Within ωB97M-V//ωB97X-D3(BJ), the gas-phase dissociation nPrCOOH⁺ (rearranged) → CH3CH2CH2CO2 + H⁺ (parent molecule: butyric acid) (remark: not checked against measurements) is found to have a 0 K dissociation energy of 8.82 eV. Cl loss from SCl$_2$⁺ to give SCl⁺ in the gas phase was studied in ωB97M-V//ωB97X-D3(BJ) (remark: not checked against measurements), where its 0 K dissociation energy equals 2.78 eV. Within ωB97M-V//ωB97X-D3(BJ), Cl loss from SiCl$_3$⁺ to give SiCl$_2$⁺ in the gas phase (remark: not checked against measurements) is found to have a 0 K dissociation energy of 4.58 eV. Within ωB97M-V//ωB97X-D3(BJ), the gas-phase dissociation Ga(SiMe3)Cl2⁺ → GaCl2⁺ + SiMe3 (remark: not checked against measurements) is found to have a 0 K dissociation energy of 2.51 eV. Within ωB97M-V//ωB97X-D3(BJ), the breakup of the free negative ion TiOBr$_2$⁻ into TiBr$_2$⁻ and O fragments (remark: not checked against measurements; unsure, as CCSD(T) disagrees; a ground state's spin is unsure) is found to have a 0 K dissociation energy of 7.60 eV. the breakup of the free negative ion TiCl$_2$(OH)⁻ into TiCl(OH)⁻ and Cl fragments was studied in ωB97M-V//ωB97X-D3(BJ) (remark: not checked against measurements; a structure keeps a stray imaginary mode), where its 0 K dissociation energy equals 5.18 eV. Within ωB97M-V//ωB97X-D3(BJ), F⁻ formation from gas-phase BiOF⁻ by neutral loss of BiO (remark: not checked against measurements) is found to have a 0 K dissociation energy of 2.41 eV. formation of the Ir(NO)⁻ product ion from gas-phase Ir(CO)(NO)⁻ by CO loss was studied in ωB97M-V//ωB97X-D3(BJ) (remark: not checked against measurements; the double hybrid and the other functionals disagree; spin-contaminated), where its 0 K dissociation energy equals 2.50 eV. Within ωB97M-V//ωB97X-D3(BJ), the gas-phase dissociation Zr(MeCp)Me(OMe)⁺ → Zr(MeCp)(OMe) + CH3⁺ (remark: not checked against measurements) is found to have a 0 K dissociation energy of 7.07 eV. Within ωB97M-V//ωB97X-D3(BJ), the gas-phase dissociation NiF(dmamp)⁺ → Ni(dmamp) + F⁺ (dmamp: 1-dimethylamino-2-methyl-2-propoxo) (remark: not checked against measurements) is found to have a 0 K dissociation energy of 14.33 eV. the gas-phase dissociation ReO3(OMe)⁻ → ReO3⁻ + OCH3 was studied in ωB97M-V//ωB97X-D3(BJ) (remark: not checked against measurements), where its 0 K dissociation energy equals 2.01 eV. Within ωB97M-V//ωB97X-D3(BJ), the gas-phase dissociation MoO(OMe)2⁺ → Mo(OMe)2 + O⁺ (remark: not checked against measurements; a ground state's spin is unsure) is found to have a 0 K dissociation energy of 13.13 eV. Within ωB97M-V//ωB97X-D3(BJ), the gas-phase dissociation SiH3OO⁻ (rearranged) → SiH3O⁻ + O (parent molecule: silylperoxyl radical) (remark: not checked against measurements) is found to have a 0 K dissociation energy of 2.12 eV. the gas-phase dissociation MoO2(OEt)⁺ → MoO2 + OEt⁺ (rearranged) was studied in ωB97M-V//ωB97X-D3(BJ) (remark: not checked against measurements), where its 0 K dissociation energy equals 2.07 eV. Within ωB97M-V//ωB97X-D3(BJ), the gas-phase dissociation SiH2(OMe)2⁺ → SiH(OMe)2 + H⁺ (remark: not checked against measurements) is found to have a 0 K dissociation energy of 7.61 eV. Within ωB97M-V//ωB97X-D3(BJ), the gas-phase dissociation pyrazole⁺ → C3H3N2 (SMILES C1=C[N]N=C1) + H⁺ (remark: not checked against measurements) is found to have a 0 K dissociation energy of 8.94 eV. F loss from C$_2$HF⁺ to give C$_2$H⁺ in the gas phase (parent molecule: fluoroacetylene) was studied in ωB97M-V//ωB97X-D3(BJ) (remark: not checked against measurements), where its 0 K dissociation energy equals 6.19 eV. Within ωB97M-V//ωB97X-D3(BJ), the gas-phase dissociation B(SiH3)2⁺ → B(SiH3) + SiH3⁺ (remark: not checked against measurements; a structure keeps a stray imaginary mode) is found to have a 0 K dissociation energy of 4.08 eV. Within ωB97M-V//ωB97X-D3(BJ), the gas-phase dissociation YHCl2⁺ → YCl2⁺ + H (remark: not checked against measurements) is found to have a 0 K dissociation energy of 0.12 eV. Within ωB97M-V//ωB97X-D3(BJ), the gas-phase dissociation Sn(iPr)⁻ → Sn⁻ + iPr (remark: not checked against measurements) is found to have a 0 K dissociation energy of 1.69 eV. Within ωB97M-V//ωB97X-D3(BJ), the gas-phase dissociation Nb(NtBu)H3⁺ (rearranged) → NbH3⁺ + NtBu (remark: not checked against measurements; unsure, as CCSD(T) disagrees) is found to have a 0 K dissociation energy of 6.32 eV. Within ωB97M-V//ωB97X-D3(BJ), the reaction CHClI$_2$⁺(g, rearranged) → CClI$_2$⁺(g) + H(g) (remark: not checked against measurements) is found to have a 0 K dissociation energy of 2.35 eV. the gas-phase dissociation GaCl2(OMe)⁻ → GaCl2 + OCH3⁻ was studied in ωB97M-V//ωB97X-D3(BJ) (remark: not checked against measurements), where its 0 K dissociation energy equals 3.64 eV. the gas-phase dissociation SnCp2⁻ (rearranged) → SnCp⁻ (rearranged) + Cp was studied in ωB97M-V//ωB97X-D3(BJ) (remark: not checked against measurements), where its 0 K dissociation energy equals 2.29 eV.